Al1 N6 Sc4 Y1 [C2, No. 5] | GGA-PBE | mean distance from the Al site to its 6 nearest neighbours: 2.207 Å